Calculated properties

DFT (r2SCAN) predicts that the hafnium tantalum iron boride Hf2TaFe5B2 [P4/mbm] has a calculated band gap with spin-orbit coupling of 0.00 eV.